| compound | space group | case | method | CBM depth below vacuum [eV] |
|---|---|---|---|---|
| Cd2STe | R3m, No. 160 | (11-20) surface, 4.4 Å slab | DFT-PBEsol | 3.7 |
| hafnium titanate (HfTiO4) | P21, No. 4 | (100) surface, 14.6 Å slab | DFT-PBEsol | 5.0 |
| GaInP2 | P3m1, No. 156 | (11-20) surface, 6.1 Å slab | AM05 | 4.2 |
| ZnHg4CdSe6 | Cm, No. 8 | (010) surface, 19.2 Å slab | DFT-PBEsol | 5.1 |